DFT results

tin-doped Hf$_{0.5}$Zr$_{0.5}$O$_2$, monoclinic P21/c polymorph, 6.25% cation-site doping (clamped to the polar phase's (001) plane at +2% biaxial strain, in its own lowest orientation, one quasi-random Hf15Zr15Sn2O64 cell) was studied in r2SCAN+rVV10, where its density (ρ) equals 7.901 g cm⁻³ and its effective frequency of the polar lattice vibrations equals 344 cm-1.

Within PBEsol, randomly placed interstitial C atoms in Al3Sc [Pm-3m] (5.8 per 100 lattice sites) is found to have a D$_{calc}$ of 3.08 g cm⁻³ and a volumetric strain with respect to the ideal crystal with an equal number of sites (error bar of at least 0.5 percentage points) of 2.4 %.